{"compound": "beta-SiC", "system": "Bi_Si, charge +1", "method": "PBEsol (partly with r²SCAN force constants) + T-matrix", "remark": "not checked against measurements; the defect's scattering is probably a little low; a charged defect's resonance can depend on the cell's size; from a small supercell, whose images affect the defect strongly", "ν_res, lowest resonant scattering frequency of phonons, sharp or broad, from phase shifts [THz]": 3.4}
{"compound": "zinc-blende BP", "system": "O_P, charge +1", "method": "PBEsol (partly with r²SCAN force constants) + T-matrix", "remark": "not checked against measurements", "ν_res, lowest resonant scattering frequency of phonons, sharp or broad, from phase shifts [THz]": 9.5}
{"compound": "diamond cubic Si", "space_group": "Fd-3m, no. 227", "system": "Mo_Si, charge -1, 1 unpaired electron", "method": "HSE06 (partly with r²SCAN force constants) + T-matrix", "remark": "not checked against measurements; leaves out scattering by the defect's spin or reorientation; from a small supercell, whose images affect the defect strongly; the force constants are rough", "ν_res, lowest resonant scattering frequency of phonons, sharp or broad, from phase shifts [THz]": 2.6}
{"compound": "rhombohedral ZnInGaO4", "space_group": "R3m, no. 160", "system": "Pb_In, ordered model, charge +1", "method": "r²SCAN + T-matrix", "remark": "not checked against measurements; the defect's scattering is probably a little low; a charged defect's resonance can depend on the cell's size; the real, disordered material conducts heat much less well", "ν_res, lowest resonant scattering frequency of phonons, sharp or broad, from phase shifts [THz]": 2.2}
{"compound": "β-Ga2O3", "space_group": "C2/m", "system": "Si on Ga's site, tetrahedral Ga site, charge +1", "method": "r²SCAN + T-matrix", "remark": "not checked against measurements; the defect's scattering is probably a little low; a charged defect's resonance can depend on the cell's size", "ν_res, lowest resonant scattering frequency of phonons, sharp or broad, from phase shifts [THz]": 5.8}
{"compound": "α-Al2O3", "space_group": "R-3c", "system": "N on O's site, charge +5, N relaxed off the site, like an interstitial beside a vacancy", "method": "r²SCAN + T-matrix", "remark": "not checked against measurements; the defect's scattering is probably a little low; a charged defect's resonance can depend on the cell's size", "ν_res, lowest resonant scattering frequency of phonons, sharp or broad, from phase shifts [THz]": 5.0}
{"compound": "cubic C", "space_group": "Fd-3m, no. 227", "system": "S_C, charge +2", "method": "HSE06 (partly with r²SCAN force constants) + T-matrix", "remark": "not checked against measurements; from a small supercell, whose images affect the defect strongly", "ν_res, lowest resonant scattering frequency of phonons, sharp or broad, from phase shifts [THz]": 15}
{"compound": "rutile SnO2", "space_group": "P42/mnm", "system": "V on Sn's site, charge +1", "method": "PBEsol (partly with r²SCAN force constants) + T-matrix", "remark": "not checked against measurements; the defect's scattering is probably a little low; a charged defect's resonance can depend on the cell's size; the change in the bonds probably reaches beyond the atoms calculated", "ν_res, lowest resonant scattering frequency of phonons, sharp or broad, from phase shifts [THz]": 1.8}
{"compound": "zinc-blende InP", "space_group": "F-43m", "system": "interstitial C, neutral, 2 unpaired electrons", "method": "HSE06 (partly with r²SCAN force constants) + T-matrix", "remark": "not checked against measurements; leaves out scattering by the defect's spin or reorientation; rough, as an atom is too loosely held to be harmonic", "ν_res, lowest resonant scattering frequency of phonons, sharp or broad, from phase shifts [THz]": 1.5}